Computed values

[r2SCAN] film of a-Al0.7Si0.3O1.65 on Si (remark: a learned potential made the glass; this method failed its lab check): density of the dielectric = 2.523 g/cm^3, insulator ε∞ = 2.377